DFT results

The reaction Al* + 3 F* + TMEDA(g) → Al vacancy + AlF3(TMEDA)(g) (TMEDA = tetramethylethylenediamine) at a top Al atom (originally bonded to 3 O and 3 F) on fluorinated α-Al<sub>2</sub>O<sub>3</sub> (0001) surface with an F coverage of 15.3 nm⁻² (1.37 nm² cell) was studied in ωB97M-V//r2SCAN+rVV10 (remark: not checked against measurements), where its net reaction energy per atom removed equals 2.43 eV. Within RPBE//r2SCAN+rVV10, the reaction Al* + 3 F* + 2 CH4(g) → Al vacancy + AlF(CH3)2(g) + 2 HF(g) at a top Al atom (originally bonded to 5 F) on non-crystalline AlF<sub>3</sub> (1.39 nm² cell) (remark: r2SCAN+rVV10 missed its lab check on which materials etch; one site of one small amorphous model) is found to have a net reaction energy per atom removed of 5.97 eV. The etch reaction ZrF4(s) + 2 NH3(g) → ZrF4(NH3)2(g) of ZrF<sub>4</sub> (bulk) (C2/c) was studied in HSE06-D3(BJ)//r2SCAN+rVV10 (remark: only r2SCAN+rVV10 has a lab check's verdict), where its net reaction energy per atom removed equals 0.50 eV. Within rev-vdW-DF2//r2SCAN+rVV10, the reaction Hf* + 4 Cl* + NH3(g) → Hf vacancy + HfCl4(NH3)(g) at a top Hf atom (originally bonded to 4 O and 3 Cl) on chlorinated monoclinic HfO2(-111), with 9.2 Cl per nm² (1.31 nm² cell) (remark: not checked against measurements; includes the strain of a crowded layer; may include a rearrangement of the surface) is found to have a net reaction energy per atom removed of -0.15 eV.